DFT results

DFT-r2SCAN predicts that Zr2VAl3 [No. 166] has an average volume per atom of 17.7 Å³/atom. DFT-r2SCAN predicts that Ti6Ga2As [No. 189] has a ΔH_f of -0.63 eV atom⁻¹.